Calculated properties

When a ferroelectric Pca2_1 Hf0.5Zr0.5O2(001) film sandwiched between W(110) electrodes under short-circuit conditions (8 cation planes thick, ordered alloy, bcc W strained to fit the film, abrupt single-domain model, polarization counted from cubic fluorite, with Ti in place of all the outermost cations at its top interface) is calculated with PBEsol on r2SCAN+rVV10 geometries (remark: not checked against measurements; such voltages were far off in lab checks, mostly with the wrong sign), the built-in voltage (top electron barrier minus bottom, at zero displacement field) is 0.14 V.

When ZrO2 in the tetragonal P42/nmc structure with La replacing 3.12% of the cations and H replacing 1.56% of the anions (fully relaxed, single Zr31LaO63H SQS) is calculated with LDA (remark: not checked against measurements), the mean optical permittivity is 5.59.

When the reaction WCl5 → WCl4* + Cl* (dissociative adsorption) on bare TiN(100) (1.16 nm² cell) is calculated with rev-vdW-DF2//r2SCAN+rVV10 (remark: r2SCAN+rVV10 missed its lab check on barriers; its electronic state is in doubt), the activation barrier (from the adsorbed state) is 0.92 eV, the transition-state energy (relative to the separated reactants) is -4.26 eV and the reverse barrier is 0.99 eV.

We ran transition-state theory on RPBE on a single Co adatom on the Co_0.75Bi_0.25 surface alloy on Co(0001) (alloyed in the top layer only) (remark: not checked against measurements; the adatom is metastable, as it's lower once it enters or rearranges the surface; the added element's arrangement is assumed; the prefactor is assumed, and may be tenfold off) and found that its rate per path of exchange with a surface atom (25 °C) is 320 s⁻¹, its rate per path of exchange with a surface atom (100 °C) is 31000 s⁻¹, its rate per path of exchange with a surface atom (250 °C) is 5.7e+06 s⁻¹ and its rate per path of exchange with a surface atom (400 °C) is 1e+08 s⁻¹.

We ran r2SCAN+rVV10 on the band of the antisymmetric C-H stretch of CH3 bonded to N (the lower in wavenumber of 2 such; 5 modes per cell) at the reacting site after the step B-O-H* + Hf(NMe2)4 → B-O-Hf(NMe2)3* + HNMe2 (earlier: BCl3 binds at O-H and loses Cl as HCl, then H2O replaces the grafted group's Cl with OH, releasing HCl (twice)) on α-cristobalite SiO2(101) with 4.9 single silanols per nm² (1.6 nm² cell) (remark: the product may have lower forms) and found that its mean length of the stretching bonds is 1.101 Å and its Cartesian force constant between the bond's two atoms (along the bond) is 27.4 eV/Å².

When the vapor-phase conversion of Rh(CH2CHCH2)3 and Zn(C2H5)2 into Rh(CH2CHCH2)2(C2H5) and Zn(CH2CHCH2)(C2H5) by exchange of ligands is calculated with transition-state theory with Eckart tunneling on PBE0-D3(BJ)//ωB97X-D3(BJ) (remark: not checked against measurements; part of the path wasn't followed, so the barrier may be higher; a lower saddle may exist), the log10 of the rate constant in cm³ molecule⁻¹ s⁻¹ (100 °C, high-pressure limit) is -21.8, the log10 of the rate constant in cm³ molecule⁻¹ s⁻¹ (200 °C, high-pressure limit) is -20.7, the log10 of the rate constant in cm³ molecule⁻¹ s⁻¹ (300 °C, high-pressure limit) is -20.0 and the log10 of the rate constant in cm³ molecule⁻¹ s⁻¹ (400 °C, high-pressure limit) is -19.5.

We ran ωB97M-V/C-PCM//B3LYP-D4 on the Ge(OH)F2-OSiH3 + OH⁻ reaction (aqueous, Ge-O cleavage, SiGe oxide cluster model) (explicit solvation by 3 further H2O, 1 mol dm⁻³ etchant, by an associative mechanism) (remark: this method missed its lab check; the change with temperature is unreliable) and found that its log10 of the Eyring rate per bond in s⁻¹ (80 °C, 1 mol/L of etchant) is 4.1.

When sigma-5 (210)[001] symmetric tilt grain boundary in fcc Ag with N impurity (1 solute atom per 0.75 nm²) is calculated with RPBE (remark: only its sign in r2SCAN was checked against measurements), the Rice-Wang change in the work of separation per solute atom (negative if embrittling) (solute at its most stable site on either fracture surface) is -0.17 eV.

We ran HSE06 ΔSCF on r2SCAN+rVV10 geometries on a surface Hf atom (bonded to 7 O, and to N of the adsorbate; 1.9 Å below the adsorbate-free surface's top heavy atom) beside reacted W(NtBu)2(NMe2)2 (turned into C12H31N4OW (with OH from the slab, on Hf and O)) on hydroxylated m-HfO2(-111) with terminal and bridging OH coverages of 2.3 and 2.3 nm⁻² (surface concentration Γ = 0.57 nm⁻²) (remark: its lab check passed, but had no case like this; other products may be lower; less sure for a transition metal in a compound) and found that its core-level Hf 4f7/2 binding-energy shift (relative to the substrate's own line) is 0.17 eV.

When Ag_i migration in hafnium orthosilicate (No. 141) (path: the lowest for long-range travel along one line, charge 0) is calculated with HSE06 (remark: a rival form or path lies close; the supercell may bias an open shell's anisotropy; not checked against measurements), the slope of the migration barrier with tensile biaxial strain in the (001) plane is 26 meV/% and the slope of the migration barrier with tensile strain under uniaxial stress along [100] is 12 meV/%.

We ran r2SCAN on a Ga atom (bonded to 4 O; 3.37 Å from the defect) at interstitial H (charge -1; as H on metal; nearest metals Ga at 1.6 Å, Zn at 2.2 Å, Zn at 2.8 Å, Ga at 2.9 Å and Ga at 3.0 Å) in amorphous Ga-Zn oxide (Ga:Zn = 5:1) (remark: not checked against measurements; a learned potential made the glass; usually not the lowest form at this charge; without the cell's charged background, about 0.2 eV higher per unit of positive charge; with the core hole its sign may differ) and found that its initial-state Ga 1s binding-energy shift (relative to its element's mean in the defect-free film) is 0.15 eV and its initial-state Ga 1s binding-energy shift (relative to the same atom without the defect) is 0.17 eV.

We ran rev-vdW-DF2//r2SCAN+rVV10 on H-adsorbed Rh(111) (θ = 24.1 H/nm², initially adsorbate-free surface) (in-plane supercell area: 0.75 nm2) (remark: a rebuilt layer, which a real surface needn't reach; r2SCAN+rVV10 missed its lab check on level shifts; r2SCAN+rVV10's magnetism here may be an artefact) and found that its work function is 5.10 eV and its change in work function from the unmodified surface is -0.34 eV.

When the band of the symmetric N-C stretch of CH3 bonded to N (one mode per cell) at the reacting site after the step SiMe3(NMe2) → SiMe3* + NMe2* on bare MgO(100) (slab model with a cell area of 1.4 nm²) is calculated with HSE06-D3(BJ) (remark: the product may have lower forms), the mean length of the stretching bonds is 1.431 Å.

We ran PBEsol on HSE06 geometries on the (Au_Si + Mn_i) complex in diamond cubic silicon (charge +1, spin 3/2, about C3v symmetry, nucleus: Si with 3 Si at 2.35 to 2.37 Å, 1 Au at 2.50 Å and 1 Mn at 2.72 Å, 2.72 Å from the atom with the most spin, mean of 3 alike) (remark: may be spin-contaminated; sensitive to the k-mesh) and found that its net spin on the atom (in its Voronoi cell) is -0.057 electrons.

We ran r2SCAN on manganese at the Σ5 [001](310) symmetrical tilt grain boundary in fcc iridium (solute in place of Ir, solute density per area 1.07 nm⁻²) and found that its shortest Mn-Ir distance is 2.73 Å, its Bader charge of the Mn solute is 1.07 e, its expansion normal to the boundary, relative to the clean one is 0.00 Å and its magnetic moment of the Mn solute is 3.95 μB.

When an H atom in an interstitial position near the boundary between orthorhombic Hf0.5Zr0.5O2(100) and amorphous Al2O3 (6.4 Å into the orthorhombic Hf0.5Zr0.5O2 from interface 1, bonded to 1 O at charge +1, bonded to 1 Hf + 2 Zr at charge -1, Fermi level at the VBM of orthorhombic Hf0.5Zr0.5O2, against H2 molecules) is calculated with HISS (remark: one site in one model; not checked against measurements), the formation energy (charge +1) is -3.25 eV and the formation energy (charge -1) is 5.83 eV.

When the reaction Ti(N(CH3)2)2Cl2* + H* → Ti(N(CH3)2)Cl2* + HN(CH3)2* on Si/Ti-terminated C54-TiSi2(131) (axes a < b < c) is calculated with harmonic transition-state theory on r2SCAN+rVV10//rev-vdW-DF2 (remark: the same calculation in rev-vdW-DF2 missed its lab check on barriers), the log10 of the forward rate constant in s⁻¹ (200 °C, per site at unit coverages) is -0.5, the log10 of the forward rate constant in s⁻¹ (300 °C, per site at unit coverages) is 2.0, the log10 of the forward rate constant in s⁻¹ (400 °C, per site at unit coverages) is 3.8 and the log10 of the backward rate constant in s⁻¹ (300 °C, per site at unit coverages) is -8.9.

When an O atom (bonded to 1 In and 2 Ga; 3.78 Å from the defect) at an O vacancy (charge 0; the missing O was bonded to 1 In, 1 Ga and 1 Zn; nearest metals Zn at 1.6 Å, Ga at 1.6 Å, In at 2.2 Å, Ga at 3.2 Å and Ga at 3.7 Å) in amorphous In-Ga-Zn-O (In:Ga:Zn = 3:2:1) is calculated with LAK on r2SCAN geometries (remark: such values missed their lab check; a learned potential made the glass), the quadrupole coupling C_Q of ¹⁷O is 4.99 MHz.

When the (Cu_Zn + In_Zn) complex in wurtzite zinc(II) oxide (lowest-energy configuration for each charge state) is calculated with HSEsol (remark: its two charges lie on unlike sites or axes; not checked against measurements), the transition level above valence band (+1/0) is 2.23 eV, the pressure coefficient of the transition level's height above the valence band (+1/0) is -2 meV/GPa and the pressure coefficient of the transition level's depth below the conduction band (+1/0) is 17 meV/GPa.

When the band of the Si-N stretch of NH2 bonded to Hf and Si (one mode per cell) at the reacting site before the step N-Hf(NH2)(NEtMe)2* + NH3 → N-Hf(NH2)2(NEtMe)* + HNEtMe (earlier: Hf(NEtMe)4 binds at N-H and loses NEtMe as HNEtMe, then NH3 replaces the grafted group's NEtMe with NH2, releasing HNEtMe) on β-Si3N4(0001) with 6.0 NH2/nm² and 6.0 NH/nm² (slab model with a cell area of 1.5 nm²) is calculated with r2SCAN+rVV10 (remark: such values missed their lab check in r2SCAN+rVV10), the harmonic wavenumber is 799 cm-1 and the harmonic wavenumber with D in place of H is 774 cm-1.

When 2H-MoS2 (space group P63/mmc) with Se replacing 1% of the S atoms (3.7×10²⁰ cm⁻³) (layered bulk, neutral dopants in a periodic supercell, undoped r2SCAN+rVV10 lattice parameters, without SOC) is calculated with TASK on r2SCAN+rVV10 geometries (remark: not checked against measurements; other states lie between the host-like edges), the calculated gap between the doped cell's filled and empty bands (at the sampled k-points) is 1.146 eV.

When the band of the bend of OH bonded to two Zn (the 3rd highest in wavenumber of 3 such; one mode per cell) at the reacting site before the step O-MoO2Cl* + H2O → O-MoO2(OH)* + HCl (earlier: MoO2Cl2 binds at O-H and loses Cl as HCl) on amorphous InGaZnO4 with 6.9 OH per nm² (1.2 nm² cell) is calculated with PBEsol (remark: such values missed their lab check in r2SCAN+rVV10; one small patch, and a learned potential made the glass), the harmonic wavenumber is 898 cm-1.

We ran HSE06 on r2SCAN+rVV10 geometries on strontium and tin co-doped GaN, hexagonal BN-like polymorph with planarity enforced, 4.17% and 4.17% of cation sites respectively (fully relaxed, single Ga44Sr2Sn2N48 SQS) (remark: not checked against measurements) and found that its highest filled level relative to the wurtzite phase's (aligned at the anions) is 0.30 eV and its lowest empty level relative to the wurtzite phase's (aligned at the anions) is -0.05 eV.

When vacancy-mediated migration of scandium in platinum dialuminide (No. 225) (substitutional on the Al site, paired with V_Al) is calculated with PBEsol on r2SCAN geometries (remark: not checked against measurements), the solute-vacancy binding energy (positive if they attract) is 0.19 eV.

When the Ti_i defect in rutile germania (No. 136) is calculated with r2SCAN, the distance from the Ti atom to its nearest neighbour, O (charge +4) is 1.77 Å and the distance from the Ti atom to its nearest neighbour, O (charge +2) is 1.84 Å.

When the removal of one surface atom as InBr3(g) on Br-covered InP(110) at a coverage of 8.2 Br atoms/nm², starting from the clean surface (in-plane supercell area: 1.47 nm2) is calculated with HSE06//r2SCAN+rVV10 (remark: not checked against measurements; a rebuilt layer, which a real surface needn't reach; an upper bound), the removal energy (at the easiest site found, with any ligands taken from the surface) is 2.58 eV.

We ran RPBE on Mn at the Σ5 (001) twist boundary in body-centred cubic Mo (1 solute atom per 0.99 nm²) (remark: only its sign in r2SCAN was checked against measurements) and found that its Rice-Wang change in the work of separation per solute atom (negative if embrittling) (solute at its most stable site on either fracture surface) is -0.33 eV.

We ran r2SCAN on r2SCAN+rVV10 geometries on a free-standing ZrO2 slab (parent phase: polar orthorhombic Pca21, orientation: (001), cation layers: 6) (polar direction c, 1×2 lateral cell, positive face capped with 2 OH⁻ and negative face with 2 H⁺, 2 La atoms on the Zr sublattice and 1 vacant O site per 53 Å² cell, dopants confined to the outermost cation layer of the negative-polarity face) (remark: not checked against measurements; sensitive to the arrangement of H) and found that its change on doping in the vacuum-level step (polarization's positive face minus polarization's negative face) is 0.46 eV.

We ran r2SCAN on HSE06 geometries on the (Zn_Al + Zr_Al) complex in 2H-aluminum nitride (charge -1, spin 1/2, about Cs symmetry, nucleus: Al with 4 N at 1.87 to 1.88 Å, 2.95 Å from the atom with the most spin, mean of 2 alike) and found that its quadrupole coupling eQVzz/h of ²⁷Al is 2.56 MHz and its net spin on the atom (in its Voronoi cell) is 0.018 electrons.

We ran r2SCAN on r2SCAN+rVV10 geometries on a surface Ni atom (bonded to 4 Si, and to Cl of the adsorbate; 0.1 Å above the adsorbate-free surface's top heavy atom) beside intact adsorbed SiCl2 on clean NiSi(010) surface (indexed in Pnma with b as the shortest axis) (surface concentration Γ = 0.89 nm⁻²) (remark: the thin slab distorts; the surface is metastable, as it has a lower form; at best metastable, as a reacted form is lower) and found that its Bader charge of Ni (ground state) is -0.37 e and its Bader charge of Ni (with the core hole, counting its charge) is 0.01 e.

We ran HSE06 ΔSCF on r2SCAN geometries on Al on Hf's site next to La on Zr's site in HfZrO4 (Pc) (polar orthorhombic phase, Hf and Zr in alternate (001) planes, charge -2, atom: Zr with 7 O at 1.99 to 2.32 Å, 3.8 Å from the defect) (remark: such values missed their lab check, which had only other elements) and found that its core-level Zr 3d binding-energy shift (relative to the perfect crystal) is -0.58 eV.

We ran LAK on r2SCAN geometries on tungsten-doped Zn2SnO4 (P4122) (W on 6.25% of Sn sites, 7.7 × 10²⁰ W atoms per cm³) (periodic dopants in charge state q = 0, undoped lattice parameters from r2SCAN, w/o SOC) (remark: not checked against measurements; dopant states pin the Fermi level, so the carrier count is an estimate) and found that its mean energy of the lowest majority-spin W d level in the conduction band (above the valence band edge) is 3.15 eV, its bottom of the lowest majority-spin W d level in the conduction band (above the valence band edge) is 3.14 eV, its top of the lowest majority-spin W d level in the conduction band (above the valence band edge) is 3.16 eV, its filling of the lowest majority-spin W d level in the conduction band is 7 % and its share on W of the lowest majority-spin W d level in the conduction band is 73 %.